Relaxed structures from a DFT study of interstitial O near the interface of HfO2 on Si(001)

They can include metastable forms and reference structures, such as a clean host or a free molecule. Learned potentials proposed many of the starting structures, and made any amorphous part.

A periodic cell (H4Hf39O91Si104), relaxed in HSE06:
238
Lattice="10.8885 0 0 0 10.8885 0 -0.3885 -0.5417 31.6355" pbc="T T T"
O 1.207 9.188 0.181
O 1.179 4.033 0.325
Si 2.572 3.202 0.413
Si 7.538 8.347 0.38
Si 0.054 10.326 0.433
Si 5.294 10.706 0.432
O 2.186 1.662 0.722
Si 5.834 4.939 0.712
Si 0.005 5.122 0.667
Si 2.344 8.148 0.72
Si 7.422 3.136 0.762
Si 9.224 9.376 1.706
Si 1.108 1.038 1.816
Si 6.497 1.295 1.856
Si 9.29 3.984 1.922
Si 6.655 6.753 1.896
Si 3.867 9.47 1.889
Si 3.991 4.121 1.963
Si 1.124 6.673 2.017
Si 7.973 10.819 3.118
Si 10.704 2.555 3.15
Si 5.237 8.083 3.223
Si 10.572 8.073 3.211
Si 5.173 2.605 3.289
Si 2.576 5.399 3.319
Si 8.019 5.422 3.288
Si 2.499 10.765 3.3
Si 9.33 1.249 4.544
Si 1.175 3.955 4.546
Si 6.627 9.466 4.532
Si 6.597 4.007 4.57
Si 1.095 9.402 4.589
Si 3.841 1.259 4.652
Si 9.341 6.737 4.673
Si 3.894 6.766 4.652
Si 5.268 -0.091 5.933
Si 10.663 -0.092 5.941
Si 7.979 2.637 5.906
Si 10.735 5.341 5.935
Si 7.954 8.121 5.949
Si 2.501 2.642 5.974
Si 5.254 5.366 5.96
Si 2.488 8.09 5.968
Si 1.135 1.279 7.299
Si 6.62 1.283 7.294
Si 3.881 4.009 7.32
Si 9.342 3.998 7.269
Si 1.173 6.703 7.334
Si 6.609 6.749 7.297
Si 3.881 9.456 7.284
Si 9.316 9.455 7.327
Si 2.528 -0.065 8.626
Si 10.687 2.656 8.649
Si 7.996 5.386 8.611
Si 5.231 8.093 8.646
Si 7.965 -0.068 8.684
Si 5.258 2.644 8.659
Si 2.538 5.365 8.703
Si 10.686 8.084 8.666
Si 3.867 1.283 10.006
Si 9.341 1.311 10.017
Si 1.156 3.996 10.039
Si 6.64 4.045 9.972
Si 3.913 6.738 10.04
Si 9.332 6.714 10.023
Si 1.19 9.461 9.987
Si 6.575 9.451 10.021
Si 10.742 -0.043 11.334
Si 8.002 2.72 11.34
Si 5.208 -0.07 11.377
Si 2.526 2.636 11.39
Si 5.291 5.364 11.371
Si 10.705 5.376 11.4
Si 2.545 8.12 11.362
Si 7.926 8.053 11.353
Si 6.565 1.399 12.614
Si 9.335 9.461 12.574
Si 3.919 4.001 12.71
Si 1.224 6.742 12.715
Si 1.179 1.289 12.786
Si 9.349 4.03 12.787
Si 6.608 6.699 12.798
Si 3.865 9.456 12.784
Si 7.975 0.019 13.791
Si 10.677 8.125 13.945
Si 5.26 2.674 14.115
Si 2.634 5.389 14.073
Si 5.209 8.06 14.129
Si 2.531 -0.057 14.185
Si -0.135 2.7 14.152
Si 7.985 5.35 14.193
Si 6.671 9.574 15.138
Si 9.233 1.294 15.278
Si 9.456 6.751 15.398
Si 1.105 9.395 15.417
Si 3.954 1.289 15.543
Si 1.301 4.075 15.492
Si 6.581 4.008 15.585
Si 3.909 6.696 15.612
Si 8.111 8.339 16.423
Si 1.974 7.59 16.632
Si 10.319 10.586 16.551
Si 5.547 -0.02 16.729
Si 7.677 2.28 16.749
Si 0.325 5.846 16.693
Si 2.906 2.954 16.861
Si 5.134 5.194 17.088
O 9.171 9.48 17.19
O 6.634 1.1 17.291
O 6.975 7.656 17.318
O 4.023 4.007 17.541
H 8.382 2.819 17.936
O 10.584 0.416 18.009
H 2.176 8.008 18.036
O 5 9.906 17.953
O 2.327 2.314 18.242
O -0.033 5.408 18.202
O 5.717 5.758 18.509
Hf 5.978 8.016 19.02
Hf 9.219 10.251 19.306
Hf 0.995 1.415 19.447
O 7.721 8.989 19.392
O 1.686 10.324 19.535
O 3.918 7.931 19.568
Hf 3.692 10.038 19.709
O 10.573 2.855 19.775
O 8.586 6.161 19.849
O 8.083 0.923 19.887
O 4.337 1.101 19.931
O 5.979 3.039 20.05
Hf 10.121 4.873 19.961
Hf 3.946 3.207 20.211
O 10.115 8.775 20.301
O 2.5 4.603 20.474
Hf 6.842 4.977 20.456
O 5.506 9.772 20.618
O 8.514 3.796 20.652
O 6.526 7.139 20.724
O 10.492 0.402 20.768
Hf 6.248 0.945 20.781
O 2.096 2.017 21.044
O 4.829 5.094 21.057
Hf 3.354 6.662 21.132
Hf 8.387 7.872 21.159
Hf 9.22 2.031 21.377
O 0.36 5.313 21.53
Hf 0.866 9.617 21.47
O 1.536 7.684 21.563
O 2.954 10.112 21.63
O 7.664 9.909 21.864
O 7.324 1.965 22.201
O 4.039 2.93 22.235
Hf 1.677 3.855 22.274
O 4.44 7.716 22.319
O 9.162 6.39 22.415
O -0.209 2.864 22.542
O 6.919 4.955 22.506
O 5.244 0.505 22.644
Hf 3.198 0.906 22.74
Hf 5.728 9.158 22.742
O 10.224 8.778 22.845
O 3.047 5.495 22.916
Hf 0.183 6.812 22.987
Hf 5.016 4.586 23.216
O 7.442 7.994 23.226
O 1.098 -0.184 23.253
O 9.252 0.806 23.389
O 2.05 2.311 23.668
Hf 8.65 9.792 23.702
Hf 7.872 6.045 24.016
Hf 0.222 1.538 24.082
Hf 6.812 1.517 24.12
O 0.894 5.103 24.056
O 1.651 7.801 24.332
O 5.894 3.245 24.421
O 6.737 10.397 24.38
O 3.315 -0.185 24.51
O 5.781 6.039 24.5
O 5.014 8.658 24.746
O 9.97 6.709 24.837
Hf 2.637 6.075 24.94
O 3.704 4.35 25.067
O 8.593 4.466 25.231
Hf 1.666 9.642 25.267
O 0.267 2.921 25.529
O 5.226 1.327 25.65
O 8.895 9.673 25.701
O 0.741 0.465 25.789
O 8.033 1.574 25.773
Hf 10.569 4.876 25.771
O 7.7 7.108 25.821
Hf 4.771 10.302 25.922
Hf 5.729 7.307 26.077
Hf 4.504 3.072 26.317
O 3.703 6.935 26.448
O 1.467 5.751 26.551
Hf 9.452 7.833 26.569
O 0.378 8.779 26.742
O 3.044 9.559 26.804
Hf 7.892 3.337 26.891
O 6.052 4.256 26.868
O 6.242 9.237 27.051
O 2.592 2.747 27.246
Hf 8.057 -0.09 27.32
Hf 0.552 1.894 27.345
O 9.867 3.465 27.38
O 9.941 6.062 27.511
O 9.859 0.574 27.876
O 4.524 0.344 27.97
O 7.16 1.737 28.047
Hf 2.442 6.814 28.113
O 6.175 6.783 28.088
O 8.941 8.976 28.207
O 1.461 0.299 28.563
O 3.78 5.402 28.621
O 4.812 3.012 28.653
Hf -0.051 9.796 28.709
O 7.892 4.37 28.753
Hf 3.127 10.017 28.849
Hf 5.934 4.932 28.869
Hf 2.621 3.749 29.017
Hf 10.221 4.711 29.023
O 1.649 8.557 29.028
O 0.661 3.076 29.056
O 6.932 -0.417 29.192
O 1.302 5.485 29.154
O 4.315 8.415 29.158
Hf 6.309 8.516 29.166
Hf 5.676 1.217 29.266
O 7.406 7.363 30.482
O 4.407 -0.035 30.631
O 10.219 10.227 30.558
O 2.995 2.748 30.668
O 5.409 4.814 30.785
H 7.245 2.247 30.918
O 9.859 5.107 30.927
H 2.632 6.935 31.213
O 6 8.995 31.585

A periodic cell (H4Hf39O90Si104), relaxed in r2SCAN:
237
Lattice="10.8885 0 0 0 10.8885 0 -0.3885 -0.5417 31.6355" pbc="T T T"
O 1.291 9.357 0.13
Si 7.55 8.288 0.38
Si 0.112 10.494 0.376
Si 5.315 10.658 0.43
Si 10.565 5.427 0.539
Si 2.348 8.21 0.641
Si 7.346 3.183 0.71
Si 5.646 4.895 0.764
Si 1.175 1.504 1.423
Si 9.287 9.406 1.62
Si 6.511 1.305 1.815
Si 3.825 3.786 1.782
Si 9.161 4.138 1.881
Si 1.179 6.636 1.892
Si 6.563 6.745 1.891
Si 3.862 9.502 1.859
Si 2.504 0.149 3.017
Si 10.692 2.709 3
Si 8.008 10.832 3.046
Si 2.643 5.299 3.143
Si 10.637 8.094 3.109
Si 5.223 8.135 3.217
Si 5.233 2.687 3.26
Si 7.949 5.505 3.322
Si 9.356 1.334 4.421
Si 1.144 9.566 4.383
Si 1.172 4.029 4.463
Si 3.858 6.753 4.541
Si 6.642 9.518 4.487
Si 3.863 1.331 4.557
Si 6.61 4.04 4.594
Si 9.367 6.814 4.611
Si 10.688 -0.018 5.824
Si 2.498 8.184 5.815
Si 5.259 -0.039 5.867
Si 2.501 2.695 5.891
Si 8.03 2.683 5.869
Si 5.234 5.415 5.919
Si 10.744 5.401 5.878
Si 7.973 8.178 5.905
Si 1.152 1.324 7.233
Si 6.629 1.334 7.232
Si 9.378 4.043 7.237
Si 1.186 6.802 7.238
Si 6.618 6.792 7.246
Si 3.891 9.486 7.214
Si 3.868 4.056 7.273
Si 9.341 9.532 7.252
Si 2.539 -0.03 8.57
Si 7.974 -0.016 8.631
Si 5.263 2.692 8.611
Si 10.717 2.695 8.616
Si 2.535 5.439 8.638
Si 8.005 5.422 8.571
Si 5.242 8.135 8.601
Si 10.697 8.148 8.608
Si 6.647 4.084 9.942
Si 3.878 1.319 9.963
Si 9.351 1.355 9.981
Si 1.174 4.052 10
Si 3.923 6.78 10.004
Si 9.344 6.763 9.977
Si 1.202 9.505 9.953
Si 6.59 9.494 9.981
Si 5.219 -0.032 11.35
Si 10.748 -0.004 11.31
Si 8.008 2.754 11.32
Si 5.296 5.4 11.349
Si 7.937 8.092 11.326
Si 2.553 8.156 11.339
Si 2.543 2.682 11.359
Si 10.711 5.417 11.372
Si 6.576 1.428 12.609
Si 9.346 9.495 12.563
Si 3.933 4.032 12.706
Si 1.235 6.772 12.705
Si 1.191 1.33 12.766
Si 9.359 4.066 12.772
Si 6.617 6.733 12.781
Si 3.876 9.489 12.769
Si 7.984 0.045 13.797
Si 10.683 8.152 13.942
Si 5.266 2.697 14.123
Si 2.644 5.413 14.082
Si 5.216 8.087 14.127
Si 2.537 -0.023 14.178
Si -0.126 2.731 14.152
Si 7.991 5.378 14.189
Si 6.679 9.596 15.147
Si 9.244 1.32 15.292
Si 9.467 6.77 15.404
Si 1.113 9.424 15.421
Si 1.314 4.093 15.515
Si 3.96 1.305 15.566
Si 6.594 4.026 15.597
Si 3.923 6.722 15.633
Si 8.117 8.351 16.43
Si 10.326 -0.282 16.566
Si 0.337 5.868 16.714
Si 1.983 7.623 16.652
Si 5.558 -0.011 16.753
Si 7.686 2.296 16.775
Si 2.918 2.967 16.903
Si 5.153 5.206 17.112
O 9.174 9.496 17.214
O 6.643 1.112 17.333
O 6.989 7.66 17.34
O 4.043 4.016 17.602
O 10.591 0.426 18.038
H 8.385 2.841 17.968
O 5.016 9.904 17.985
H 2.166 8.057 18.057
O -0.014 5.417 18.232
O 2.364 2.337 18.316
O 5.75 5.757 18.544
Hf 5.991 8.005 19.039
Hf 9.225 10.236 19.327
O 7.728 8.976 19.429
Hf 0.999 1.393 19.471
O 3.922 7.908 19.588
O 1.685 10.302 19.567
Hf 3.693 10.013 19.722
O 10.58 2.836 19.81
O 8.085 0.903 19.925
O 8.598 6.15 19.877
O 4.321 1.083 19.962
Hf 10.135 4.855 19.975
O 5.974 3.02 20.074
Hf 3.929 3.19 20.179
O 10.124 8.755 20.324
O 2.484 4.582 20.482
Hf 6.844 4.968 20.463
O 5.502 9.752 20.648
O 8.514 3.778 20.669
O 10.492 0.382 20.815
Hf 6.242 0.946 20.809
O 6.532 7.133 20.763
O 2.075 1.983 21.09
O 4.824 5.08 21.056
Hf 3.333 6.634 21.127
Hf 8.403 7.843 21.195
Hf 9.222 2.02 21.406
Hf 0.864 9.588 21.504
O 0.356 5.263 21.57
O 1.52 7.648 21.575
O 2.951 10.085 21.664
O 7.665 9.873 21.904
O 7.334 1.959 22.24
O 4.01 2.929 22.237
Hf 1.687 3.807 22.303
O 4.436 7.664 22.337
O 6.917 4.931 22.527
O 9.156 6.333 22.455
O -0.21 2.825 22.601
O 5.256 0.505 22.658
Hf 5.726 9.109 22.748
Hf 3.222 0.891 22.753
O 3.024 5.477 22.921
O 10.197 8.718 22.872
Hf 0.178 6.75 23.014
Hf 5.005 4.572 23.198
O 1.064 -0.243 23.317
O 7.434 7.937 23.266
O 9.22 0.793 23.478
O 2.053 2.273 23.733
Hf 8.643 9.759 23.726
Hf 0.22 1.507 24.148
O 0.891 5.034 24.116
Hf 7.879 5.989 24.069
Hf 6.863 1.503 24.175
O 1.662 7.764 24.323
O 5.86 3.209 24.412
O 6.713 10.376 24.41
O 3.36 -0.209 24.503
O 5.79 5.957 24.566
O 5.013 8.589 24.746
Hf 2.635 6.06 24.943
O 9.971 6.618 24.872
O 3.686 4.319 25.041
Hf 1.713 9.609 25.259
O 8.589 4.415 25.434
O 0.176 2.852 25.646
O 5.257 1.293 25.667
O 8.867 9.66 25.729
O 0.851 0.459 25.843
O 7.698 7.086 25.833
O 8.034 1.553 25.882
Hf -0.287 4.822 25.874
Hf 4.841 10.258 25.911
Hf 5.72 7.263 26.109
Hf 4.5 3.034 26.24
O 3.701 6.848 26.491
Hf 9.456 7.829 26.535
O 1.443 5.754 26.557
O 0.381 8.76 26.67
O 3.123 9.475 26.768
Hf 8.002 3.242 27.084
O 6.056 3.98 27.073
O 6.252 9.166 27.07
O 2.658 2.702 27.316
Hf 8.094 -0.154 27.414
Hf 0.656 1.766 27.443
O 9.918 6.104 27.596
O 10.054 3.42 27.733
O 9.923 0.486 27.878
O 4.593 0.283 28
Hf 2.431 6.637 28.147
O 6.188 6.67 28.087
O 7.257 1.672 28.219
O 8.969 8.89 28.221
O 1.534 0.073 28.484
O 3.836 5.276 28.606
Hf -0.006 9.654 28.711
Hf 3.204 9.874 28.801
O 7.95 4.394 28.903
Hf 5.937 4.897 29.015
O 1.654 8.373 28.977
O 1.278 5.166 29.082
O 4.804 2.894 29.155
Hf 2.812 3.626 29.184
Hf 10.017 4.933 29.199
O 4.326 8.261 29.168
Hf 6.315 8.41 29.198
O 6.989 10.342 29.245
Hf 5.733 1.089 29.39
O 1.044 2.322 29.452
O 7.34 7.225 30.476
O 10.212 10.265 30.471
O 4.367 -0.124 30.609
H 7.252 2.317 30.871
O 5.294 4.949 30.861
O 9.672 5.84 30.95
Si 1.059 2.511 31.118
O 2.467 3.345 31.122
H 2.623 7.035 31.097
O -0.178 3.629 31.165
O 6.024 8.957 31.532

A periodic cell (H8Hf78O181Si208, charge +2), relaxed in HSE06:
475
Lattice="10.8885 10.8885 0 -10.8885 10.8885 0 -0.3885 -0.5417 31.6355" pbc="T T T"
O 0.459 4.001 0.011
O 1.279 9.321 0.145
O 1.2 20.081 0.142
O 1.152 14.967 0.269
Si -3.306 8.344 0.386
Si 7.574 8.328 0.386
Si 0.128 10.47 0.384
Si -5.584 10.657 0.418
Si 5.31 10.657 0.432
Si 0.031 21.202 0.419
Si 2.387 13.924 0.53
O -8.985 12.728 0.625
Si -0.294 5.328 0.663
Si 2.329 8.189 0.675
Si -3.419 14.051 0.709
Si 5.76 15.846 0.73
Si -4.926 15.927 0.693
Si -0.025 16.037 0.653
Si 2.332 19.04 0.702
Si 7.346 14.05 0.761
Si 3.949 4.223 1.516
Si 9.219 9.38 1.709
Si -1.612 9.461 1.656
Si 1.213 12.169 1.671
Si 0.988 1.076 1.798
Si -4.392 12.201 1.771
Si 6.473 12.181 1.846
Si 1.084 6.706 1.948
Si -4.272 6.778 1.904
Si -7.049 9.483 1.872
Si 3.87 9.456 1.874
Si -1.595 14.894 1.934
Si 3.918 14.964 1.935
Si -1.747 4.074 1.966
Si 6.715 6.793 1.964
Si 1.109 17.575 2
Si -5.845 13.54 3.045
Si -0.277 2.611 3.126
Si 2.549 5.342 3.118
Si -2.927 10.849 3.079
Si 7.956 10.83 3.11
Si -0.181 13.458 3.143
Si -5.685 8.113 3.224
Si -0.327 8.124 3.176
Si 5.236 8.096 3.229
Si -8.424 10.826 3.235
Si 2.504 10.866 3.177
Si -0.322 18.975 3.209
Si 5.159 13.513 3.285
Si -2.849 16.318 3.32
Si 2.548 16.284 3.305
Si -2.969 5.473 3.359
Si -4.386 14.91 4.45
Si 1.156 3.975 4.465
Si 3.855 6.718 4.54
Si -4.276 9.501 4.498
Si 1.098 9.484 4.496
Si 6.613 9.486 4.532
Si -1.582 12.162 4.51
Si 9.28 12.171 4.536
Si 1.152 14.861 4.546
Si -1.565 6.792 4.65
Si -7.069 12.214 4.554
Si 3.823 12.169 4.631
Si 6.54 14.916 4.606
Si 3.862 17.669 4.635
Si 1.076 20.339 4.55
Si -1.542 17.648 4.69
Si -2.979 13.55 5.827
Si 2.477 2.673 5.916
Si -0.161 5.373 5.881
Si 5.214 5.369 5.9
Si 2.466 8.102 5.861
Si 7.939 8.141 5.945
Si -2.957 8.162 5.936
Si -0.242 10.82 5.905
Si 5.245 10.816 5.92
Si 10.639 10.831 5.917
Si -5.648 10.852 5.868
Si 7.942 13.549 5.914
Si -0.163 16.245 5.946
Si 2.463 19.015 5.939
Si 2.482 13.548 5.965
Si 5.205 16.281 5.975
Si -1.551 4.028 7.235
Si 3.858 9.443 7.232
Si -7.022 9.497 7.238
Si -1.602 14.9 7.222
Si 1.121 1.309 7.262
Si 3.852 4.029 7.28
Si 1.159 6.74 7.277
Si -4.298 6.777 7.279
Si 6.575 6.753 7.255
Si -1.585 9.486 7.303
Si 9.299 9.483 7.311
Si -4.298 12.2 7.253
Si 1.11 12.181 7.277
Si 6.59 12.189 7.292
Si 3.846 14.916 7.326
Si 1.16 17.623 7.323
Si -0.213 2.682 8.625
Si -2.903 5.41 8.589
Si -5.677 8.13 8.62
Si -0.216 8.105 8.637
Si 5.208 8.099 8.618
Si -8.377 10.85 8.598
Si 2.507 10.82 8.592
Si -5.656 13.556 8.63
Si -0.243 13.56 8.618
Si -2.925 16.287 8.587
Si 2.518 5.397 8.663
Si 7.945 10.842 8.675
Si -2.945 10.853 8.654
Si 5.234 13.552 8.657
Si 2.513 16.281 8.702
Si -0.22 18.999 8.654
Si -1.56 1.335 9.997
Si 1.144 4.025 10.011
Si -4.259 4.066 9.953
Si -1.566 6.735 10
Si -6.988 6.768 10.022
Si 3.893 6.751 10.02
Si -9.711 9.486 9.968
Si -4.328 9.479 9.997
Si 1.172 9.472 9.97
Si 6.555 9.461 9.997
Si -7.038 12.194 9.984
Si -1.574 12.219 10.002
Si 3.844 12.174 9.982
Si -4.275 14.948 9.954
Si 1.12 14.903 10.014
Si -1.581 17.619 9.997
Si -0.161 -0.021 11.32
Si -2.898 2.74 11.329
Si -2.974 8.077 11.332
Si 7.909 8.07 11.337
Si -0.168 10.859 11.318
Si -2.911 13.627 11.333
Si 2.511 2.661 11.372
Si -5.609 5.387 11.355
Si -0.195 5.396 11.386
Si 5.269 5.378 11.363
Si -8.358 8.143 11.352
Si 2.53 8.132 11.353
Si -5.696 10.841 11.362
Si 5.192 10.831 11.362
Si 2.499 13.536 11.364
Si -0.209 16.282 11.386
Si -1.567 9.473 12.568
Si 9.324 9.475 12.56
Si -4.341 12.301 12.612
Si 6.556 12.299 12.599
Si 3.905 4.011 12.704
Si 1.215 6.749 12.711
Si 3.904 14.899 12.681
Si 1.211 17.643 12.699
Si 1.168 1.31 12.773
Si -1.547 4.048 12.777
Si -4.287 6.72 12.781
Si 6.594 6.715 12.785
Si -7.035 9.477 12.774
Si 3.853 9.469 12.774
Si 1.161 12.191 12.772
Si -1.558 14.936 12.778
Si -2.928 10.919 13.791
Si 7.969 10.923 13.785
Si -0.221 8.136 13.939
Si -0.222 19.029 13.933
Si 2.625 5.395 14.082
Si -5.689 8.075 14.12
Si 5.201 8.076 14.127
Si -5.648 13.573 14.119
Si -0.151 13.602 14.147
Si 5.247 13.577 14.098
Si 2.623 16.283 14.061
Si -0.143 2.718 14.151
Si -2.912 5.369 14.183
Si 2.518 10.848 14.176
Si -8.369 10.854 14.181
Si -2.917 16.256 14.189
Si -4.236 9.586 15.14
Si 6.664 9.589 15.135
Si -1.66 1.312 15.277
Si -1.667 12.195 15.279
Si -1.44 6.761 15.394
Si -9.792 9.413 15.406
Si 1.096 9.409 15.409
Si -1.441 17.656 15.389
Si 1.29 4.083 15.509
Si 3.949 12.188 15.531
Si 1.291 14.972 15.489
Si -4.318 4.023 15.568
Si -6.984 6.702 15.601
Si 3.906 6.71 15.616
Si -6.95 12.187 15.558
Si -4.317 14.907 15.578
Si -2.787 8.349 16.418
Si 8.113 8.362 16.422
Si 1.968 7.608 16.632
Si -0.58 10.594 16.55
Si 10.319 10.607 16.556
Si 1.972 18.496 16.621
Si 0.316 5.859 16.703
Si -5.353 10.872 16.744
Si 5.549 10.886 16.728
Si 7.67 13.187 16.742
Si 0.319 16.749 16.683
Si -3.227 13.175 16.75
Si 2.904 2.971 16.895
Si 2.907 13.851 16.862
Si 5.14 5.204 17.095
Si 5.132 16.088 17.09
O -1.731 9.491 17.197
O 9.169 9.504 17.203
O -3.912 7.657 17.324
O 6.99 7.681 17.338
O -4.271 11.999 17.307
O 6.629 12.009 17.297
O 4.03 4.021 17.58
O 4.029 14.894 17.56
H -2.52 2.845 17.933
H -2.528 13.719 17.94
O -0.287 0.428 18.023
H 2.172 8.037 18.034
O -5.891 9.911 17.982
O 5.011 9.927 17.964
O -0.304 11.298 18.018
H 2.185 18.918 18.024
O -0.028 5.412 18.219
O 2.341 13.201 18.249
O -0.037 16.306 18.196
O 2.361 2.352 18.313
O -5.169 5.76 18.517
O 5.744 5.762 18.516
Hf -4.904 8 19.021
Hf 5.994 8.037 19.029
Hf -1.672 10.238 19.309
Hf 9.237 10.252 19.317
O -3.165 8.97 19.41
O 7.739 8.998 19.426
Hf 0.997 12.3 19.437
Hf 1.007 1.398 19.469
O 1.697 10.326 19.549
O -6.967 7.92 19.596
O 3.928 7.943 19.567
O -9.202 10.313 19.564
Hf -7.199 10.017 19.73
Hf 3.707 10.047 19.707
O -0.293 2.844 19.824
O -0.31 13.743 19.781
O -2.281 6.145 19.879
O -2.811 11.796 19.899
O 8.11 11.807 19.926
Hf -0.764 15.764 19.947
O -2.293 17.061 19.864
Hf -0.737 4.861 19.978
O -6.585 11.986 19.961
O 4.351 11.993 19.966
O -4.938 13.923 20.063
O 6.004 13.922 20.071
Hf -6.976 14.097 20.172
Hf 3.966 14.095 20.195
O -0.768 8.771 20.315
O -0.76 19.664 20.323
Hf -4.049 15.881 20.431
O 2.48 4.602 20.487
Hf -4.027 4.967 20.473
O 2.522 15.498 20.477
O 5.52 9.772 20.626
O -2.386 14.684 20.62
O -2.348 3.788 20.68
O -4.354 7.131 20.739
O 6.536 7.146 20.735
O -5.389 9.78 20.651
O -0.382 0.396 20.811
O -0.394 11.288 20.775
Hf 6.269 11.839 20.812
Hf -4.657 11.863 20.769
O 4.819 5.105 21.033
O 2.102 12.91 21.037
O 2.079 2.004 21.095
Hf 3.343 6.671 21.109
O 4.851 15.972 21.074
Hf 3.358 17.526 21.142
Hf -2.486 7.844 21.17
Hf -2.487 18.755 21.177
Hf -1.645 2.032 21.411
Hf -1.665 12.927 21.358
Hf -10.034 9.605 21.512
Hf 0.876 9.614 21.465
O 0.366 16.192 21.525
O 0.367 5.27 21.584
O 1.524 7.674 21.554
O 2.97 10.103 21.638
O 1.541 18.564 21.593
O -7.961 10.12 21.666
O -3.21 9.863 21.877
O 7.666 9.903 21.911
O 7.359 12.846 22.241
O -3.558 12.865 22.196
O 4.06 13.806 22.226
O -6.901 13.865 22.241
Hf 1.706 3.83 22.313
O -6.44 7.685 22.338
O 4.448 7.699 22.316
Hf 1.684 14.725 22.257
O -1.705 6.366 22.45
O -1.726 17.253 22.434
O -3.941 4.942 22.53
O -0.21 13.748 22.541
O -3.981 15.855 22.497
O -0.188 2.829 22.63
O -5.634 11.442 22.641
Hf -5.141 9.115 22.732
Hf 5.727 9.149 22.74
O 5.276 11.386 22.66
Hf -7.671 11.8 22.747
Hf 3.236 11.801 22.722
O 3.032 5.543 22.905
O -0.658 8.755 22.868
O 3.061 16.346 22.936
O -0.685 19.631 22.862
Hf 0.2 6.79 22.996
Hf 0.187 17.669 22.994
O -3.437 7.944 23.247
Hf 5.04 15.439 23.223
Hf -5.889 15.516 23.162
O 7.433 7.973 23.254
O 1.11 10.684 23.261
O -9.85 10.657 23.36
O -1.639 11.694 23.4
O 9.232 11.689 23.506
Hf -2.23 9.793 23.68
Hf 8.646 9.761 23.739
O 2.064 13.191 23.655
O 2.065 2.276 23.755
Hf -3.02 16.917 24.025
O 0.934 5.08 24.123
Hf -2.982 6.009 24.057
Hf -4.1 12.395 24.09
Hf 0.24 12.418 24.064
O 0.891 15.961 24.063
Hf 0.225 1.529 24.179
Hf 6.892 12.398 24.177
O 1.67 7.807 24.322
O -4.172 10.381 24.36
O 6.726 10.385 24.431
O -5.038 14.141 24.407
O 5.922 14.097 24.409
O 1.668 18.647 24.355
O 5.776 5.998 24.55
O -7.539 10.632 24.472
O 3.366 10.733 24.508
O -5.062 5.968 24.553
O -5.845 8.597 24.745
O 5.002 8.619 24.753
Hf 2.67 6.14 24.94
O -0.888 6.652 24.86
Hf 2.638 16.905 24.946
O -0.918 17.552 24.851
O 3.647 4.359 24.971
O 3.742 15.197 25.101
Hf 1.711 9.666 25.235
Hf -9.182 9.607 25.258
O -2.342 15.325 25.278
O -2.208 4.427 25.439
O 0.282 13.787 25.53
O -5.715 12.181 25.562
O 0.213 2.877 25.704
O 8.903 9.649 25.742
O -2.025 9.682 25.692
O 5.296 12.212 25.709
Hf -0.22 4.872 25.841
O -3.167 7.097 25.828
O 0.78 11.355 25.771
O -2.917 12.424 25.791
Hf -0.331 15.723 25.78
O -3.175 17.978 25.835
Hf -6.059 10.256 25.883
Hf 4.836 10.294 25.912
O -9.978 11.398 25.897
O 8.082 12.439 25.891
Hf -5.147 7.264 26.085
Hf 5.745 7.307 26.1
Hf -6.44 13.937 26.115
Hf 4.539 13.927 26.355
O -7.17 6.86 26.463
O 3.736 6.87 26.523
Hf -1.414 7.885 26.501
O 1.49 5.808 26.573
O 1.467 16.569 26.562
Hf -1.411 18.684 26.575
O 0.38 8.826 26.676
O 0.395 19.659 26.719
O -7.762 9.505 26.775
O 3.092 9.54 26.77
Hf -3.006 14.156 26.911
O -4.712 4.053 26.973
Hf -2.834 3.255 27.065
O -4.622 9.2 27.062
O 6.264 9.194 27.071
O -4.982 14.878 27.064
Hf -2.82 10.759 27.35
Hf 0.57 12.741 27.335
O 2.639 13.566 27.315
O 2.723 2.828 27.417
Hf 8.129 10.751 27.404
O -1.029 14.291 27.38
Hf 0.698 1.774 27.482
O -0.909 16.912 27.532
O -0.932 6.147 27.559
O -1.003 11.417 27.845
O -0.922 0.523 27.918
O -0.745 3.394 27.853
O -6.307 11.242 27.984
O 4.589 11.169 27.987
O -4.701 6.689 28.083
O 6.235 6.728 28.095
O -3.697 12.569 28.112
Hf 2.465 17.555 28.122
Hf 2.457 6.689 28.173
O -1.923 8.931 28.193
O 9.011 8.926 28.232
O 7.295 12.586 28.22
O -9.34 11.034 28.549
O 1.493 11.117 28.547
O 3.811 16.121 28.58
O 3.878 5.366 28.705
Hf -0.024 9.755 28.686
O -2.947 15.229 28.749
Hf 0.021 20.569 28.735
O -2.913 4.436 28.846
Hf -7.662 9.9 28.802
Hf 3.159 9.944 28.792
O 4.842 13.805 28.813
Hf -4.984 4.87 28.91
O -9.178 8.434 28.992
O 1.647 8.449 28.962
Hf -0.638 15.538 29.031
Hf -4.848 15.823 28.96
Hf -0.881 4.983 29.122
O 1.327 5.185 29.145
O 0.657 13.878 29.059
Hf 2.634 14.47 29.136
Hf 2.952 3.696 29.233
O -6.503 8.32 29.176
O 4.318 8.339 29.163
Hf -4.517 8.43 29.17
Hf 6.314 8.46 29.199
O -3.888 10.373 29.244
O 6.983 10.384 29.221
O 1.358 16.245 29.202
Hf 5.717 12.018 29.331
Hf -5.135 11.99 29.354
O -6.035 13.84 29.397
O 1.371 2.412 29.716
O -3.447 7.316 30.494
O 7.475 7.359 30.488
O 10.24 10.245 30.541
O -0.662 10.272 30.5
O -6.51 10.784 30.616
O 4.43 10.788 30.625
O -5.54 4.857 30.804
O 2.806 13.305 30.756
O -5.33 16.027 30.845
H -3.502 13.189 30.886
H 7.231 13.192 30.922
O -1.06 16.004 30.901
O -1.178 5.588 30.988
H 2.592 6.972 31.152
H 2.626 17.825 31.2
Si 1.345 2.567 31.323
O 2.754 3.414 31.601
O 6.01 8.946 31.574
O -4.879 8.951 31.568
